Calculated properties

Si on Ga's site near the interface of Si3N4 on the polar faces of GaN, 0.8 Å into the GaN from interface 1, the Ga face, (0001), of GaN against Si3N4 by HISS (remark: one site in one model; shallow levels aren't counted) -> stable charge across the gap of GaN 1 e
orthorhombic RhSi (rhodium monosilicide) in Pnma, Cd on the Si site (CdSi), rich limits set by the pure elements or spontaneous vacancies, ignoring other compounds by RPBE on r²SCAN geometries (remark: not checked against measurements) -> solution energy (Rh-rich, Cd from bulk Cd) 1.07 eV, solution energy (Si-rich, Cd from bulk Cd) 2.65 eV
an O vacancy with added 2 H near the interface of orthorhombic Hf0.5Zr0.5O2(100) on amorphous SiO2, 1.9 Å into the amorphous SiO2 from interface 1 by HSE (remark: one site in one model; a metastable level; the passivant doesn't stay bonded at the defect; this method missed its lab check) -> transition level above valence band of orthorhombic Hf0.5Zr0.5O2 (+2/+1) 5.36 eV, transition level above valence band of orthorhombic Hf0.5Zr0.5O2 (+1/0) 1.98 eV, transition level above valence band of orthorhombic Hf0.5Zr0.5O2 (0/-1) 5.29 eV, transition level above valence band of orthorhombic Hf0.5Zr0.5O2 (-1/-2) 4.02 eV
amorphous 1:3:6 indium-gallium-zinc oxide, Zn atom (bonded to 4 O; 3.28 Å from the defect) at an O vacancy with one H 4.0 Å away (charge -1; as H on metal; the missing O was bonded to 2 Ga and 2 Zn; the metals nearest to the vacant site are Ga at 1.3 Å, Zn at 1.8 Å, Zn at 2.0 Å, Zn at 3.1 Å and Ga at 3.6 Å) by HSE06 on r²SCAN geometries (remark: such values missed their lab check; a learned potential made the glass; metals trap two of the electrons, and in HSE06 such forms are almost never as stable as charge +1; includes a lasting rearrangement of the glass) -> quadrupole coupling C_Q of ⁶⁷Zn 10.7 MHz
diffusion of the N self-interstitial along the Σ5 (210)[001] symmetric tilt grain boundary in rock-salt TiN by RPBE (remark: not checked against measurements) -> migration barrier (along [001]) 0.34 eV, migration barrier (along [1-20]) 1.46 eV, migration barrier in the easiest direction minus the bulk's -0.33 eV, migration barrier in the easiest direction minus the bulk's, plus the segregation energy -3.95 eV
O on 1L 1T-HfS$_2$ (one adsorbed atom) by HSE06+D3(BJ)//r²SCAN+rVV10 (remark: not checked against measurements; the adatom is metastable, as it's lower once it enters or rearranges the surface) -> adsorption energy from the free atom (negative if bound) -3.511 eV
a single Mn adatom on Cu(100) under 3% of biaxial compression by r²SCAN+rVV10 -> distance to the nearest Cu atom (at its lowest site) 2.52 Å, height above the clean surface's outermost atom (at its lowest site) 1.84 Å, Bader charge (at its lowest site) 0.55 e, magnitude of its Hirshfeld spin moment (at its lowest site) 4.75 μB
rock-salt lead monoselenide in Fm-3m, Au on the Pb site (AuPb), with the pure elements as reservoirs by r²SCAN+rVV10 with HSE06 band edges (remark: not checked against measurements) -> formation energy with Fermi level in mid gap 1.80 eV, most stable charge with Fermi level in mid gap -1 e
NiSi$_2$(111)/α-quartz SiO$_2$(0001) coincidence interface with Si and O terminations respectively, Sb on a Si site, substituting for Si 2.1 Å from the interface plane, one solute atom per 0.88 nm², matched at 7:4 surface cells, rotated by 19.1°, SiO2 strained by 2.4% and 2.4% by r²SCAN (remark: not checked against measurements; an idealized interface, with no sites tried inside the SiO2; the partner has distorted) -> segregation energy from a substitutional site in bulk NiSi2 (negative if bound) -1.49 eV
the reaction SiI2N(CH3)2* → SiIN(CH3)2* + I* on Si-terminated Mo5Si3(110) by rev-vdW-DF2 (remark: not checked against measurements) -> reaction energy (each species adsorbed separately) -0.97 eV
the gas-phase ligand exchange Hf(CH3O)4 + SiH3N(CH3)2 → Hf(N(CH3)2)(CH3O)3 + SiH3OCH3 by r²SCAN-D4//ωB97X-D3(BJ) (remark: not checked against measurements) -> reaction enthalpy at 298 K 29.5 kJ/mol
V_Si near the SiO$_2$/Si$_{0.75}$Ge$_{0.25}$(001) interface (Si$_{0.75}$Ge$_{0.25}$ pseudomorphic to Si), 3.5 Å into the Si0.75Ge0.25 from interface 1 by TASK (remark: one site in one model; a nearby site is lower; a lower state of another sort isn't counted; includes a wider rearrangement of the stack; the same calculation in HSE06 missed its lab check) -> transition level above valence band of Si0.75Ge0.25 (0/-1) 0.31 eV, transition level above valence band of Si0.75Ge0.25 (-1/-2) 0.38 eV
amorphous In-Ga-O with In:Ga = 1:1, Ga atom (bonded to 4 O; 3.36 Å from the defect) at interstitial H (charge -1; as H on metal; nearest metals In at 1.7 Å, Ga at 2.7 Å, In at 2.8 Å, Ga at 2.8 Å and Ga at 3.4 Å) by r²SCAN (remark: not checked against measurements; a learned potential made the glass; usually not the lowest form at this charge; without the cell's charged background, about 0.2 eV higher per unit of positive charge; with the core hole its sign may differ) -> initial-state Ga 1s binding-energy shift (relative to its element's mean in the defect-free film) -0.03 eV, initial-state Ga 1s binding-energy shift (relative to the same atom without the defect) -0.02 eV
amorphous In-Zn oxide (In:Zn = 1:5), Zn atom (bonded to 4 O; 3.49 Å from the defect) at an O vacancy (charge 0; the missing O was bonded to 1 In and 3 Zn; nearest metals Zn at 1.5 Å, Zn at 2.0 Å, Zn at 2.4 Å, In at 2.5 Å and Zn at 3.1 Å) by r²SCAN (remark: not checked against measurements; a learned potential made the glass; with the core hole its sign may differ) -> initial-state Zn 1s binding-energy shift (relative to its element's mean in the defect-free film) 0.30 eV, initial-state Zn 1s binding-energy shift (relative to the same atom without the defect) 0.00 eV
clean GaN(10-10) surface, C atom (bonded to 3 H and Si; one of 3 alike) of intact adsorbed SiMe3Cl, coverage 1.01 per nm² by HSE06 ΔSCF on r²SCAN+rVV10 geometries (remark: its lab check passed, but had no case like this; at best metastable, as a reacted form is lower) -> core-level C 1s binding energy (from the vacuum level of the adsorbate-free surface, calibrated to one measured line) 289.69 eV
cleavage of the Si–O bond in the Sn silicate model cluster Si(OH)$_3$-OSn(OH)$_3$ by aqueous OH⁻, 3 further explicit waters, etchant at 1 mol/L, associative path by B3LYP-D4/C-PCM (remark: this method missed its lab check; the metal has fewer neighbors than in many solids, so may react far more easily than its film; the metal may hold too few waters; forms with a further bridge, which can be much lower, were left out) -> Gibbs energy rise at 25 °C (between the two points that set ωB97M-V's barrier) 89.7 kJ/mol